Computed values

[r2SCAN] hexagonal As3CaZn3 in P63/mmc: V/N = 21.6 A^3/atom